Calculated properties

## the gas-phase ion-pair formation e⁻ + GeF4(py) → GeF4⁻ + pyridine⁺ + e⁻, py: pyridine
r²SCAN-D4//ωB97X-D3(BJ) results
remark: not checked against measurements
E_th (thermochemical, 0 K): 8.13 eV

## gas-phase dissociative ionization e⁻ + Hthd → (CH3)2CC(OH)CHC(O)C(CH3)3⁺ (rearranged) + CH3 + 2 e⁻, parent molecule: 2,2,6,6-tetramethyl-3,5-heptanedione (enol)
B2GP-PLYP-D3(BJ)//ωB97X-D3(BJ) results
remark: this method's mean absolute error is over its lab check's limit
E_th (thermochemical, 0 K): 8.77 eV

## gas-phase EI fragmentation AsOCl + e⁻ → [AsO]⁺ + Cl + 2e⁻
ωB97M-V//ωB97X-D3(BJ) results
remark: not checked against measurements
E_th (thermochemical, 0 K): 11.77 eV

## the gas-phase dissociative ionization e⁻ + InF2 → InF + F⁺ + 2 e⁻
r²SCAN-D4//ωB97X-D3(BJ) results
remark: not checked against measurements
E_th (thermochemical, 0 K): 20.28 eV

## gas-phase DEA pathway of SeCl(NCO) with SeCl⁻ as the ionic fragment and NCO as the neutral fragment
r²SCAN-D4//ωB97X-D3(BJ) results
remark: not checked against measurements
E_th (thermochemical, 0 K): 0.07 eV

## gas-phase DEA reaction ScH2(NH2) + e⁻ → ScH(NH2) + H⁻
r²SCAN-D4//ωB97X-D3(BJ) results
remark: not checked against measurements
E_th (thermochemical, 0 K): 2.38 eV

## gas-phase dissociative ionization e⁻ + Mg(NH2)(NEt2) → Mg(NH2) + NEt2⁺ (rearranged) + 2 e⁻
r²SCAN-D4//ωB97X-D3(BJ) results
remark: not checked against measurements
E_th (thermochemical, 0 K): 8.03 eV

## gas-phase DEA pathway of Si(SiH3)Cl2 with SiCl2⁻ as the ionic fragment and SiH3 as the neutral fragment
B2GP-PLYP-D3(BJ)//ωB97X-D3(BJ) results
remark: not checked against measurements
E_th (thermochemical, 0 K): 0.41 eV